r²SCAN gives near-interface oxygen vacancy in a-La2O3/a-SiO2 (at a depth of 2.4 Å in amorphous La2O3 from interface 1) (remark: one site in one model; shallow levels aren't counted; a charge that is stable in HSE06 wasn't tried in r2SCAN; a lower structure may be missing) a most stable defect charge state with the Fermi energy at the amorphous La2O3 valence-band edge of 2 e and a most stable charge state when E_F lies at the CBM of a-La2O3 of 0.00 e.

TASK predicts that near-interface oxygen vacancy in a-La2O3/a-HfO2 (at a depth of 1.5 Å in amorphous La2O3 from interface 2, with 1 Hf and 2 La nearest neighbors) (remark: one site in one model; shallow levels aren't counted; a lower structure may be missing) has a most stable defect charge state with the Fermi energy at the amorphous La2O3 valence-band edge of 2 e and a most stable charge state when E_F lies at the CBM of a-La2O3 of 0.00 e.